Simulation summary

crystal  symmetry  theory  remark  energy relative to the composition-weighted average of MoSi2 and MoGe2 in their P6222 forms [meV/atom]
MoSiGe  P3212  HSE06  doubtful: it includes the strain energy of another functional's geometry  30.08